compound & system & method & remark & result \\
\hline
reaction Ti(CH3CH(CH3)O)* + H* → Ti* + CH3CH(CH3)OH* on Si-terminated C49-TiSi2(021) (axes a < c < b) & - & harmonic transition-state theory on r2SCAN+rVV10//rev-vdW-DF2 & the same calculation in rev-vdW-DF2 missed its lab check on barriers; only an estimate, as no saddle converged & base-10 logarithm of the per-site forward rate constant in s⁻¹ at 200 °C and unit coverages -13.1; base-10 logarithm of the per-site forward rate constant in s⁻¹ at 300 °C and unit coverages -8.5; base-10 logarithm of the per-site forward rate constant in s⁻¹ at 400 °C and unit coverages -5.3; common logarithm of the rate constant of the back reaction in s⁻¹ per site, at 300 °C and unit coverages 10.0 \\
the reaction Si3H8* → SiH3SiHSiH3* + H* on Si-terminated tetragonal MoSi2(112) precovered with 16.9 Si per nm² & 1.24 nm² cell & harmonic transition-state theory on rev-vdW-DF2 & this method missed its lab check on clean surfaces' barriers; the surface itself rearranges; the layer rearranges into a lower form than its reference; the layer has a lower arrangement that the search missed; counts from the reactant's rearranged layer & log10 of the rate constant of the forward reaction in s⁻¹ at 200 °C 8.2; log10 of the rate constant of the forward reaction in s⁻¹ at 300 °C 8.8; log10 of the rate constant of the forward reaction in s⁻¹ at 400 °C 9.2; common logarithm of the rate constant of the back reaction in s⁻¹ per site, at 300 °C and unit coverages -2.5 \\
elementary step CH3C(CH)CHC(CH)CH3* + O* → CH3C(C)CHC(CH)CH3* + OH* on Ru(10-15) & - & harmonic transition-state theory on RPBE//rev-vdW-DF2 & - & base-10 logarithm of the per-site forward rate constant in s⁻¹ at 200 °C and unit coverages 2.6; base-10 logarithm of the per-site forward rate constant in s⁻¹ at 300 °C and unit coverages 4.4; base-10 logarithm of the per-site forward rate constant in s⁻¹ at 400 °C and unit coverages 5.7; common logarithm of the rate constant of the back reaction in s⁻¹ per site, at 300 °C and unit coverages 3.7 \\
reaction hfac* + O* → CF3C(O)CC(CF3)O* + OH* on Ir(211) & hfac: hexafluoroacetylacetonate & harmonic transition-state theory on rev-vdW-DF2 & this method missed its lab check on barriers; a much lower path may exist & base-10 logarithm of the per-site forward rate constant in s⁻¹ at 200 °C and unit coverages -3.7; base-10 logarithm of the per-site forward rate constant in s⁻¹ at 300 °C and unit coverages -0.7; base-10 logarithm of the per-site forward rate constant in s⁻¹ at 400 °C and unit coverages 1.4; common logarithm of the rate constant of the back reaction in s⁻¹ per site, at 300 °C and unit coverages -0.6 \\
Cl loss from Ta(NH2)Cl3* to give Ta(NH2)Cl2* and Cl* on the N-terminated (10-11) facet of epsilon-TaN & - & harmonic transition-state theory on r2SCAN+rVV10//rev-vdW-DF2 & the same calculation in rev-vdW-DF2 missed its lab check on barriers; no saddle was found on the path & log10 of the rate constant of the forward reaction in s⁻¹ at 200 °C 13.0; log10 of the rate constant of the forward reaction in s⁻¹ at 300 °C 13.1; log10 of the rate constant of the forward reaction in s⁻¹ at 400 °C 13.1; common logarithm of the rate constant of the back reaction in s⁻¹ per site, at 300 °C and unit coverages 7.0 \\
MoNBr3* → MoBr3* + N* on the Mo/N-terminated β-Mo2N(001) surface & - & harmonic transition-state theory on r2SCAN+rVV10//rev-vdW-DF2 & the same calculation in rev-vdW-DF2 missed its lab check on barriers; the barrier may be far too high, as the path may not begin at the reactant's lowest pose; a reactant or product has no intact minimum & log10 of the rate constant of the forward reaction in s⁻¹ at 200 °C -2.8; log10 of the rate constant of the forward reaction in s⁻¹ at 300 °C 0.0; log10 of the rate constant of the forward reaction in s⁻¹ at 400 °C 2.0 \\
reaction Cu(hfac)(vtms)* → Cu(hfac)* + vtms* on Al-terminated θ-CuAl2(001) precovered with 15.9 Al per nm² & 1.83 nm² cell, hfac: hexafluoroacetylacetonate, vtms: vinyltrimethylsilane, SiC5H12 & harmonic transition-state theory on optB88-vdW//rev-vdW-DF2 & the same calculation in rev-vdW-DF2 missed its lab check on clean surfaces' barriers; the surface itself rearranges; a bond is so stretched that an adsorbate may be little more than its pieces; an adsorbed state may be short-lived; it may split as it lands; only an estimate, as no saddle converged; may be too fast, as any rise to the separated fragments isn't counted; further bonds break past the saddle & log10 of the rate constant of the forward reaction in s⁻¹ at 200 °C 9.4; log10 of the rate constant of the forward reaction in s⁻¹ at 300 °C 10.0; log10 of the rate constant of the forward reaction in s⁻¹ at 400 °C 10.5 \\
Zn(C2H5)2F(ads) → Zn(C2H5)F(ads) + C2H5(ads) on W(110) & - & harmonic transition-state theory on r2SCAN+rVV10//rev-vdW-DF2 & the same calculation in rev-vdW-DF2 missed its lab check on barriers; an adsorbate has partly split & log10 of the rate constant of the forward reaction in s⁻¹ at 200 °C 12.3; log10 of the rate constant of the forward reaction in s⁻¹ at 300 °C 12.5; log10 of the rate constant of the forward reaction in s⁻¹ at 400 °C 12.6; common logarithm of the rate constant of the back reaction in s⁻¹ per site, at 300 °C and unit coverages 4.5 \\
Langmuir–Hinshelwood reaction between Al(N(CH3)2)3* and IrF6* yielding Al(N(CH3)2)3F* and IrF5* on the Al/Ir-terminated IrAl(110) slab & - & harmonic transition-state theory on RPBE//rev-vdW-DF2 & the surface itself rearranges; only an estimate, as no saddle converged & base-10 logarithm of the per-site forward rate constant in s⁻¹ at 200 °C and unit coverages 13.0; base-10 logarithm of the per-site forward rate constant in s⁻¹ at 300 °C and unit coverages 12.9; base-10 logarithm of the per-site forward rate constant in s⁻¹ at 400 °C and unit coverages 12.7 \\
*Mo(OH)Cl3 → *MoOCl3 + *H over Mo(110) & - & harmonic transition-state theory on rev-vdW-DF2 & this method missed its lab check on barriers & log10 of the rate constant of the forward reaction in s⁻¹ at 200 °C 5.5; log10 of the rate constant of the forward reaction in s⁻¹ at 300 °C 6.8; log10 of the rate constant of the forward reaction in s⁻¹ at 400 °C 7.7; common logarithm of the rate constant of the back reaction in s⁻¹ per site, at 300 °C and unit coverages -1.3 \\
cyclo[CH2CH2CH2CHCH](ads) → cyclo[CH2CH2CHCHCH](ads) + H(ads) over Si-terminated NbSi2 (10-12) & - & harmonic transition-state theory on rev-vdW-DF2 & this method missed its lab check on barriers; the barrier may be too low, as DFT didn't follow the whole path & log10 of the rate constant of the forward reaction in s⁻¹ at 200 °C 5.6; log10 of the rate constant of the forward reaction in s⁻¹ at 300 °C 6.9; log10 of the rate constant of the forward reaction in s⁻¹ at 400 °C 7.8; common logarithm of the rate constant of the back reaction in s⁻¹ per site, at 300 °C and unit coverages 5.6; common logarithm of the reaction probability per molecule striking the surface from the gas at 300 °C -1.7 \\
the reaction BN* → B* + N* on Ni-terminated δ-Ni2Si(100) (axes b < a < c) & - & harmonic transition-state theory on RPBE//rev-vdW-DF2 & the saddle has no imaginary mode on a rigid slab; the surface itself rearranges & log10 of the rate constant of the forward reaction in s⁻¹ at 200 °C -5.6; log10 of the rate constant of the forward reaction in s⁻¹ at 300 °C -2.4; log10 of the rate constant of the forward reaction in s⁻¹ at 400 °C -0.2; common logarithm of the rate constant of the back reaction in s⁻¹ per site, at 300 °C and unit coverages 8.0 \\
the reaction Pt(acac)* → Pt* + acac* on Pt(111) & acac: acetylacetonate & harmonic transition-state theory on r2SCAN+rVV10//rev-vdW-DF2 & the same calculation in rev-vdW-DF2 missed its lab check on barriers & log10 of the rate constant of the forward reaction in s⁻¹ at 200 °C 5.9; log10 of the rate constant of the forward reaction in s⁻¹ at 300 °C 7.1; log10 of the rate constant of the forward reaction in s⁻¹ at 400 °C 7.9; common logarithm of the rate constant of the back reaction in s⁻¹ per site, at 300 °C and unit coverages 11.2 \\
the reaction Ti(CH3CH(CH3)OH)(CH3CH(CH3)O)(NH)* → Ti(CH3CH(CH3)O)(NH)* + CH3CH(CH3)OH* on N/Ti-terminated TiN(100) & - & harmonic transition-state theory on rev-vdW-DF2 & this method missed its lab check on barriers & log10 of the rate constant of the forward reaction in s⁻¹ at 200 °C 9.5; log10 of the rate constant of the forward reaction in s⁻¹ at 300 °C 10.0; log10 of the rate constant of the forward reaction in s⁻¹ at 400 °C 10.3 \\
*CHCHC → *CCHC + *H over Ni(111) & - & harmonic transition-state theory on optB88-vdW//rev-vdW-DF2 & the same calculation in rev-vdW-DF2 missed its lab check on barriers & log10 of the rate constant of the forward reaction in s⁻¹ at 200 °C 5.3; log10 of the rate constant of the forward reaction in s⁻¹ at 300 °C 6.7; log10 of the rate constant of the forward reaction in s⁻¹ at 400 °C 7.7; common logarithm of the rate constant of the back reaction in s⁻¹ per site, at 300 °C and unit coverages 7.8 \\
dissociation step *Ni(PF3)3 → *Ni(PF3)2 + *PF3 on the (111) facet of NiSi terminated by both Ni and Si & - & harmonic transition-state theory on rev-vdW-DF2 & this method missed its lab check on barriers; an earlier saddle may be higher & log10 of the rate constant of the forward reaction in s⁻¹ at 200 °C 7.2; log10 of the rate constant of the forward reaction in s⁻¹ at 300 °C 8.1; log10 of the rate constant of the forward reaction in s⁻¹ at 400 °C 8.7; common logarithm of the rate constant of the back reaction in s⁻¹ per site, at 300 °C and unit coverages 3.2 \\
the reaction SiH2I* → SiHI* + H* on Si-terminated IrSi(011) (axes b < a < c) & - & harmonic transition-state theory on rev-vdW-DF2 & this method missed its lab check on barriers & log10 of the rate constant of the forward reaction in s⁻¹ at 200 °C 11.3; log10 of the rate constant of the forward reaction in s⁻¹ at 300 °C 11.6; log10 of the rate constant of the forward reaction in s⁻¹ at 400 °C 11.9; common logarithm of the rate constant of the back reaction in s⁻¹ per site, at 300 °C and unit coverages 9.2 \\
reaction Rh(Cp)* → Rh(cyclo[CCHCHCHCH])* + H* on Rh(211) & - & harmonic transition-state theory on RPBE//rev-vdW-DF2 & - & log10 of the rate constant of the forward reaction in s⁻¹ at 200 °C 3.6; log10 of the rate constant of the forward reaction in s⁻¹ at 300 °C 5.4; log10 of the rate constant of the forward reaction in s⁻¹ at 400 °C 6.6; common logarithm of the rate constant of the back reaction in s⁻¹ per site, at 300 °C and unit coverages 7.2 \\
the reaction CH3C(CH2)NCHC* → CH2C(CH2)NCHC* + H* on Si-terminated NiSi2(111) & - & harmonic transition-state theory on rev-vdW-DF2 & this method missed its lab check on barriers & log10 of the rate constant of the forward reaction in s⁻¹ at 200 °C 6.4; log10 of the rate constant of the forward reaction in s⁻¹ at 300 °C 7.4; log10 of the rate constant of the forward reaction in s⁻¹ at 400 °C 8.1; common logarithm of the rate constant of the back reaction in s⁻¹ per site, at 300 °C and unit coverages 5.1 \\
the reaction CH3N(CH2)CH2O* + O* → CH3N(CH2)CHO* + OH* on Cu(111) & - & harmonic transition-state theory on RPBE//rev-vdW-DF2 & - & base-10 logarithm of the per-site forward rate constant in s⁻¹ at 200 °C and unit coverages 10.4; base-10 logarithm of the per-site forward rate constant in s⁻¹ at 300 °C and unit coverages 10.9; base-10 logarithm of the per-site forward rate constant in s⁻¹ at 400 °C and unit coverages 11.3; common logarithm of the rate constant of the back reaction in s⁻¹ per site, at 300 °C and unit coverages 1.4 \\
reaction Ti(N(CH3)2)2* → Ti(N(CH3)2)* + N(CH3)2* on Si-terminated TiSi(210) (axes b < c < a) & - & harmonic transition-state theory on RPBE//rev-vdW-DF2 & the saddle has no imaginary mode on a rigid slab & log10 of the rate constant of the forward reaction in s⁻¹ at 200 °C 3.1; log10 of the rate constant of the forward reaction in s⁻¹ at 300 °C 5.0; log10 of the rate constant of the forward reaction in s⁻¹ at 400 °C 6.4; common logarithm of the rate constant of the back reaction in s⁻¹ per site, at 300 °C and unit coverages 13.1 \\
the reaction CH2NH2* → CH2* + NH2* on Co(0001) & - & harmonic transition-state theory on rev-vdW-DF2 & this method missed its lab check on barriers & log10 of the rate constant of the forward reaction in s⁻¹ at 200 °C 4.1; log10 of the rate constant of the forward reaction in s⁻¹ at 300 °C 5.7; log10 of the rate constant of the forward reaction in s⁻¹ at 400 °C 6.8; common logarithm of the rate constant of the back reaction in s⁻¹ per site, at 300 °C and unit coverages 3.2 \\
CH3CC* → CH2CC* + H* step on ruthenium/silicon-terminated CsCl-type RuSi(110) & - & harmonic transition-state theory on RPBE//rev-vdW-DF2 & - & log10 of the rate constant of the forward reaction in s⁻¹ at 200 °C -1.3; log10 of the rate constant of the forward reaction in s⁻¹ at 300 °C 1.1; log10 of the rate constant of the forward reaction in s⁻¹ at 400 °C 2.7; common logarithm of the rate constant of the back reaction in s⁻¹ per site, at 300 °C and unit coverages 4.9 \\
elementary step AlH(CH3)2* → AlH(CH3)* + CH3* over the Al/Sc termination of Al3Sc(111) after deposition of 16.4 Al atoms per nm² & slab cell with a surface area of 1.16 nm² & harmonic transition-state theory on rev-vdW-DF2 & this method missed its lab check on clean surfaces' barriers; the surface itself rearranges; the layer rearranges into a lower form than its reference; an adsorbed state may be short-lived; counts from the reactant's rearranged layer & log10 of the rate constant of the forward reaction in s⁻¹ at 200 °C 7.3; log10 of the rate constant of the forward reaction in s⁻¹ at 300 °C 8.1; log10 of the rate constant of the forward reaction in s⁻¹ at 400 °C 8.7 \\
the reaction BBB* → B2* + B* on Si-terminated PtSi(011) (axes b < a < c) & - & harmonic transition-state theory on RPBE//rev-vdW-DF2 & the surface itself rearranges & log10 of the rate constant of the forward reaction in s⁻¹ at 200 °C 3.2; log10 of the rate constant of the forward reaction in s⁻¹ at 300 °C 4.9; log10 of the rate constant of the forward reaction in s⁻¹ at 400 °C 6.1 \\
dissociation of adsorbed Al(CH2CHCH2)Cl into adsorbed Al(CH2CHCH2) and Cl on the Al/Rh-terminated RhAl(110) surface & - & harmonic transition-state theory on rev-vdW-DF2 & this method missed its lab check on barriers & log10 of the rate constant of the forward reaction in s⁻¹ at 200 °C 7.3; log10 of the rate constant of the forward reaction in s⁻¹ at 300 °C 8.3; log10 of the rate constant of the forward reaction in s⁻¹ at 400 °C 9.1; common logarithm of the rate constant of the back reaction in s⁻¹ per site, at 300 °C and unit coverages 11.9 \\
CH3CH(CH3)NCHCH3* → CH3CH(CH3)NCCH3* + H* on the Si-terminated CoSi2(111) surface & - & harmonic transition-state theory on r2SCAN+rVV10//rev-vdW-DF2 & the same calculation in rev-vdW-DF2 missed its lab check on barriers; the barrier may be too low, as DFT didn't follow the whole path & log10 of the rate constant of the forward reaction in s⁻¹ at 200 °C 10.2; log10 of the rate constant of the forward reaction in s⁻¹ at 300 °C 10.8; log10 of the rate constant of the forward reaction in s⁻¹ at 400 °C 11.2; common logarithm of the rate constant of the back reaction in s⁻¹ per site, at 300 °C and unit coverages 4.0; common logarithm of the reaction probability per molecule striking the surface from the gas at 300 °C 0.0 \\
the reaction MoH2Cp2* → MoHCp2* + H* on Si-terminated Mo3Si(110) & - & harmonic transition-state theory on RPBE//rev-vdW-DF2 & the reactant is unbound in this method, so this means little & log10 of the rate constant of the forward reaction in s⁻¹ at 200 °C 11.2; log10 of the rate constant of the forward reaction in s⁻¹ at 300 °C 11.7; log10 of the rate constant of the forward reaction in s⁻¹ at 400 °C 12.1 \\
reaction Al(N(CH3)2)2(iPr-amd)* → Al(N(CH3)2)2* + iPr-amd* on Al/Ni-terminated NiAl(110) & iPr-amd: N,N'-diisopropylacetamidinate & harmonic transition-state theory on RPBE//rev-vdW-DF2 & the barrier may be too low, as DFT didn't follow the whole path; the reactant is unbound in this method, so this means little & log10 of the rate constant of the forward reaction in s⁻¹ at 200 °C 1.2; log10 of the rate constant of the forward reaction in s⁻¹ at 300 °C 3.1; log10 of the rate constant of the forward reaction in s⁻¹ at 400 °C 4.5 \\
CH2* → CH* + H* on the Si-terminated Mo5Si3(110) surface & - & harmonic transition-state theory on optB88-vdW//rev-vdW-DF2 & the same calculation in rev-vdW-DF2 missed its lab check on barriers & log10 of the rate constant of the forward reaction in s⁻¹ at 200 °C 7.3; log10 of the rate constant of the forward reaction in s⁻¹ at 300 °C 8.3; log10 of the rate constant of the forward reaction in s⁻¹ at 400 °C 9.0; common logarithm of the rate constant of the back reaction in s⁻¹ per site, at 300 °C and unit coverages 5.9 \\
the reaction Al(C2H5)2* + TiBr4* → Al(C2H5)2Br* + TiBr3* on Al-terminated Al3Ti(110) & - & harmonic transition-state theory on RPBE//rev-vdW-DF2 & the program warned about an electronic state; a reactant or product has no intact minimum & base-10 logarithm of the per-site forward rate constant in s⁻¹ at 200 °C and unit coverages 7.0; base-10 logarithm of the per-site forward rate constant in s⁻¹ at 300 °C and unit coverages 7.9; base-10 logarithm of the per-site forward rate constant in s⁻¹ at 400 °C and unit coverages 8.5 \\